Computed values

[GGA-PBEsol] MgNb₂B₆ [P6/mmm]: phonon-limited resistivity at 300 K = 11.6 μΩ cm
[GGA-PBEsol] SrRuGa [P4/nmm]: phonon-limited resistivity at 300 K = 50.5 μΩ cm
[GGA-PBEsol] Ag₂Pd₃Sn₂ [R3m], at the lattice parameters of Mg₂Pd₃Sn₂: phonon-limited resistivity at 300 K = 11.4 μΩ cm
[r2SCAN meta-GGA] TiTaMoRu [P4mm]: phonon-limited resistivity at 300 K = 13.4 μΩ cm
[GGA-PBEsol] IrPt3 [Pm-3m], on the lattice of IrRh3: phonon-limited resistivity at 300 K = 5.5 μΩ cm
[GGA-PBEsol] Zr3NbC2N2 [P-6m2]: phonon-limited resistivity at 300 K = 36.6 μΩ cm
[r2SCAN meta-GGA] Zr5NbC2N4 [P-6m2]: phonon-limited resistivity at 300 K = 30.9 μΩ cm
[r2SCAN meta-GGA] Sr₂Ag₂SiGe [P4mm]: phonon-limited resistivity at 300 K = 38.2 μΩ cm
[r2SCAN meta-GGA] MgZrZnSn [Pmmm]: phonon-limited resistivity at 300 K = 11.3 μΩ cm
[GGA-PBEsol] Ca2MgGa3 [R-3m]: phonon-limited resistivity at 300 K = 15.4 μΩ cm
[r2SCAN meta-GGA] TaTiGe₂Si₂ [Amm2]: phonon-limited resistivity at 300 K = 22.4 μΩ cm
[GGA-PBEsol] Sc₃CoAl₃Ga₂ [P-62m]: phonon-limited resistivity at 300 K = 31.1 μΩ cm